First-principles data

## B at the bcc Mo Σ9 (221)[1-10] symmetric tilt GB, one solute atom per 0.89 nm²
DFT-r2SCAN results
remark: this method missed its lab check
E_seg,min (from a bulk Mo interstitial site, negative if bound): -2.95 eV